Calculated properties

| crystal | symmetry | functional | result |
|---|---|---|---|
| SnAl2Zr5 | I4/mcm, #140 | r2SCAN | 4d orbital population per Zr atom (occupied states) 3.1; E_F-referenced center of mass of the occupied Zr 4d partial DOS -1.35 eV; 3p orbital population per Al atom (occupied states) 2.3; E_F-referenced center of mass of the occupied Al 3p partial DOS -1.93 eV; 5s orbital population per Sn atom (occupied states) 1.3; E_F-referenced center of mass of the occupied Sn 5s partial DOS -7.87 eV |
| NiAsO2 | P1, #1 | r2SCAN+U | hole effective mass at 7° from the a axis 1.4 m₀; valence-band hole effective mass at an angle of 8° to c 4.4 m₀; hole effective mass m_h* at 7° from the b* axis 36 m₀ |
| ordered NiSb0.5As0.5 | Pbcm, #57 | r2SCAN | width of the hyperbolic region 0.00 eV; average interband contribution to Im(ε) in the 800–2500 nm range 35 |
| quadruple perovskite DyCu3Fe4O12 | Im-3 | r2SCAN+U | shear modulus μ 103 GPa; elastic modulus (E) 265 GPa; ν 0.29; ρ 6.40 g/cc; bulk modulus (K) 212 GPa; A^U 0.00 |